Simulation summary

## layered perovskite BaLa2In2O7(1 0 1) slab, LaO2-terminated, with InO beneath
r²SCAN results
energy of occupied surface states above the valence band maximum: 0.27 eV
depth of empty surface states below the conduction band minimum: 0.91 eV
direction-averaged surface stress (tensile positive): 0.2 N/m

## Cu2ZnO4(1 0 0) slab in #227, terminated by 2 O, with 2 Cu beneath and, on the other side, Zn-terminated, with 2 O beneath
r²SCAN results
surface energy γ̄ (mean of top and bottom surfaces): 1.27 J/m^2
tensile surface stress averaged over both faces and all in-plane directions: 1.2 N/m

## kappa-phase Hf9Mo4Si(0001) slab, terminated by 3 Hf, with Hf3Mo3Si beneath
r²SCAN results
work function Φ: 3.08 eV

## Cu2CdSiTeSe3 in #8, nitrogen replacing selenium (N_Se), 2a site at x = 0.89, y = 0, z = 0.74, growth conditions giving the lowest defect formation energy
r²SCAN with HSE06 band edges results
ΔH_f (E_F = E_VBM + E_g/2): 2.78 eV

## orthorhombic lanthanum scandium oxide(1 0 0) slab, terminated by 2 O, with LaO beneath
r²SCAN results
energy of occupied surface states above the valence band maximum: 0.39 eV
direction-averaged surface stress (tensile positive): 0.8 N/m

## Ru3Al2B2(0 1 0) slab in #65, B-terminated, with Ru beneath
r²SCAN results
direction-averaged surface stress (tensile positive): 6.3 N/m

## Sc8Se(10-10) slab in #189, Sc-terminated, with Sc and Sc beneath
r²SCAN results
work function Φ: 3.32 eV

## Cu6Zn3Sn3Se4S8 in Cm, F on S's site, site 4b at 0.21 0.24 0.93, in the growth that favours it most
r²SCAN with HSE06 band edges results
remark: further charges may be stable
energy of formation for net charge +1 with the electron chemical potential at the VBM: 0.81 eV
energy of formation for net charge -1 with the electron chemical potential at the VBM: 2.01 eV

## CdZnO2 in #33, indium replacing cadmium (In_Cd)
r²SCAN with HSE06 band edges results
remark: Its formation energy is below zero at every Fermi level, so either the crystal takes up this defect in bulk, or a competing phase that would limit it isn't listed
(0/+1) charge transition level above the VBM: 1.58 eV
(0/+1) charge transition level below the CBM: 0.02 eV

## Mg4P6ON12(2 1 1) slab in #217, terminated by half a plane of N, with 2 P beneath, from the bulk band edges
r²SCAN results
ionization energy: 7.19 eV

## Sc4HfAg3(0 0 1) slab in #123, Sc-terminated, with Hf beneath
r²SCAN results
work function Φ: 2.81 eV

## CsCl-type SmZn(1 1 1) slab, terminated by half a plane of Zn, with Sm beneath
r²SCAN results
surface energy γ: 1.15 J/m^2